First-principles data

r2SCAN with a full core hole gives an O atom (neighbours Ga at 1.82 Å (which has 4 O), In at 2.08 Å (5 O), In at 2.18 Å (5 O)) in amorphous InGaZnO4 of low density (4.75 g/cm³) (defect-free, quenched sample 1, 1 eV broadening, energy scale calibrated to ZnO's measured peak) (remark: not checked against measurements; a learned potential made the glass) a peak absorption cross section at the oxygen K edge (1st peak out of 5) of 0.82 Mb, a peak absorption cross section at the oxygen K edge (2nd peak out of 5) of 0.91 Mb, an O K-edge XAS peak height (absolute cross section, 3rd of 5 peaks) of 0.65 Mb, a photoabsorption cross-section σ at O K-edge peak 4 of 5 of 0.66 Mb and a photoabsorption cross-section σ at O K-edge peak 5 of 5 of 0.55 Mb.